First-principles data

Within rev-vdW-DF2, WMoSeTe3 (space group No. 156) (-3% biaxial strain in the (0001) plane, other dimensions held) is found to have a mean nearest-neighbour distance of 2.656 angstrom, a shortest bond length from Se to its first coordination sphere of 2.543 angstrom and a longest Se–X distance (X = first-shell neighbor) of 2.543 angstrom.
Within PBEsol, Ag2PbAsI (space group No. 156) (+1.5% biaxial strain in the (0001) plane, other dimensions held) is found to have a mean nearest-neighbour distance of 2.729 angstrom, a shortest bond length from I to its first coordination sphere of 2.962 angstrom and a longest I–X distance (X = first-shell neighbor) of 3.635 angstrom.
Within rev-vdW-DF2, CdPbO2 (space group No. 99) (on the lattice of MgPbO2) is found to have a mean nearest-neighbour distance of 2.260 angstrom and a mean distance d_avg of the 4 nearest atoms from the Cd site of 2.207 angstrom.
ScNbSn4 (space group No. 22) (+3% biaxial strain in the (010) plane, other dimensions held) was studied in PBEsol, where its mean nearest-neighbour distance equals 2.986 angstrom, its shortest bond length from Sc to its first coordination sphere equals 2.982 angstrom and its longest Sc–X distance (X = first-shell neighbor) equals 3.264 angstrom.
Ce2SnSiO8 (space group No. 119) (+2% biaxial strain in the (110) plane, other dimensions held) was studied in PBE, where its mean nearest-neighbour distance equals 1.909 angstrom, its shortest bond length from Ce to its first coordination sphere equals 2.255 angstrom and its longest Ce–X distance (X = first-shell neighbor) equals 2.434 angstrom.
Within PBE, CoNi3Si4 (space group No. 146) (+2.25% shear strain between [0001] and [11-20]) is found to have a mean nearest-neighbour distance of 2.351 angstrom, a shortest bond length from Si to its first coordination sphere of 2.319 angstrom and a longest Si–X distance (X = first-shell neighbor) of 2.812 angstrom.
Within PBEsol, Cr2MnB2 (space group P4/mbm) (on the lattice of W2MnB2) is found to have a mean nearest-neighbour distance of 2.127 angstrom and a mean distance d_avg of the 6 nearest atoms from the Cr site of 2.320 angstrom.
PbSiGe2 (space group No. 160) (on the lattice of SnSiGe2) was studied in PBE, where its mean nearest-neighbour distance equals 2.470 angstrom and its mean distance d_avg of the 4 nearest atoms from the Pb site equals 2.661 angstrom.
Within PBEsol, Sr2PtSeO6 (space group No. 12) (on the lattice of Sr2PtTeO6) is found to have a mean nearest-neighbour distance of 1.991 angstrom and a mean distance d_avg of the 6 nearest atoms from the Se site of 1.844 angstrom.
Within PBEsol, antipolar orthorhombic HfO2 (+1.6% biaxial strain in the (001) plane, other dimensions held) is found to have a mean nearest-neighbour distance of 2.096 angstrom, a shortest bond length from O to its first coordination sphere of 2.053 angstrom and a longest O–X distance (X = first-shell neighbor) of 2.222 angstrom.
Within PBE, NbAlN2 (space group No. 156) (on the lattice of NbVN2) is found to have a mean nearest-neighbour distance of 1.949 angstrom and a mean distance d_avg of the 4 nearest atoms from the Al site of 1.902 angstrom.
Within r2SCAN, Zr2Mo2C3Si (space group No. 186) (-3% uniaxial strain along [0001], other dimensions held) is found to have a mean nearest-neighbour distance of 2.244 angstrom, a shortest bond length from Si to its first coordination sphere of 2.532 angstrom and a longest Si–X distance (X = first-shell neighbor) of 2.749 angstrom.
Within LDA, HfZrCN (space group No. 8) (+1.6% uniaxial strain along [100], other dimensions held) is found to have a mean nearest-neighbour distance of 2.273 angstrom, a shortest bond length from C to its first coordination sphere of 2.250 angstrom and a longest C–X distance (X = first-shell neighbor) of 2.299 angstrom.
Within r2SCAN, CdIn4As4S (space group No. 160) (+1.5% biaxial strain in the (10-10) plane, other dimensions held) is found to have a mean nearest-neighbour distance of 2.623 angstrom, a shortest bond length from As to its first coordination sphere of 2.636 angstrom and a longest As–X distance (X = first-shell neighbor) of 2.693 angstrom.
In4Al3P3As4 (space group R3m) (+1% biaxial strain in the (0001) plane, other dimensions held) was studied in PBEsol, where its mean nearest-neighbour distance equals 2.481 angstrom, its shortest bond length from As to its first coordination sphere equals 2.516 angstrom and its longest As–X distance (X = first-shell neighbor) equals 2.646 angstrom.
Within PBE, W2MoO9 (space group Cmmm) (+2% uniaxial strain along [100], other dimensions held) is found to have a mean nearest-neighbour distance of 1.923 angstrom, a shortest bond length from Mo to its first coordination sphere of 1.915 angstrom and a longest Mo–X distance (X = first-shell neighbor) of 1.921 angstrom.
An isolated sheet of MgI2 was studied in PBEsol, where its mean nearest-neighbour distance equals 2.910 angstrom, its thickness d from the bottommost to the topmost atom equals 3.340 angstrom, its unit cell dimension a equals 4.129 angstrom and its mean distance d_avg of the 6 nearest atoms from the Mg site equals 2.910 angstrom.
BaCaTi2O6 (space group No. 6) (on the lattice of BaSrTi2O6) was studied in PBE, where its mean nearest-neighbour distance equals 2.026 angstrom and its mean distance d_avg of the 12 nearest atoms from the Ca site equals 2.813 angstrom.
NiCdPb8 (space group No. 21) (on the lattice of NiCdSn8) was studied in PBEsol, where its mean nearest-neighbour distance equals 2.735 angstrom and its average distance from the Pb site to its first coordination shell equals 2.719 angstrom.
Sn2GeTe3 (space group P-3m1) (+1.6% biaxial strain in the (10-10) plane, other dimensions held) was studied in PBEsol, where its mean nearest-neighbour distance equals 3.066 angstrom, its shortest bond length from Te to its first coordination sphere equals 2.993 angstrom and its longest Te–X distance (X = first-shell neighbor) equals 3.167 angstrom.
Within PBE, CoCu2Ni (space group No. 65) (on the lattice of CoPt2Ni) is found to have a mean nearest-neighbour distance of 2.652 angstrom and a mean distance d_avg of the 12 nearest atoms from the Cu site of 2.671 angstrom.
Within PBEsol, CuCoTiO4 (space group No. 74) (-1.5% biaxial strain in the (001) plane, other dimensions held) is found to have a mean nearest-neighbour distance of 1.923 angstrom, a shortest bond length from Ti to its first coordination sphere of 1.961 angstrom and a longest Ti–X distance (X = first-shell neighbor) of 1.962 angstrom.
ordered Ge1.5Si1.5N4 (space group No. 6) (+3% shear strain between [100] and [010]) was studied in PBEsol, where its mean nearest-neighbour distance equals 1.763 angstrom, its shortest bond length from N to its first coordination sphere equals 1.731 angstrom and its longest N–X distance (X = first-shell neighbor) equals 1.869 angstrom.
Within PBEsol, an isolated sheet of SnI2 is found to have a mean nearest-neighbour distance of 3.163 angstrom, a thickness d from the bottommost to the topmost atom of 3.688 angstrom, a unit cell dimension a of 4.452 angstrom and a mean distance d_avg of the 6 nearest atoms from the Sn site of 3.163 angstrom.